DFT results

formula  functional  remark  shortest Rh-Rh distance [Å]
the Σ33 (441)[1-10] symmetric tilt grain boundary in fcc Rh  r²SCAN  a lower structure may exist; may depend on the cell's size  2.40